Simulation summary

formula; system; theory; remark; log10 k_fwd (k_fwd in s⁻¹, adsorbed reactant) at 250 °C
amorphous SiO2 with 4.1 OH per nm²; reaction O-H* + SiHCl3 → O-SiCl3* + H2, 1.45 nm² cell, gas at 10 Pa; transition-state theory on optB88-vdW//r2SCAN+rVV10; "r2SCAN+rVV10 missed its lab check on sticking probabilities; one patch of a glass that a learned potential made; the slab has a lower form; with estimated vibrations"; -2.6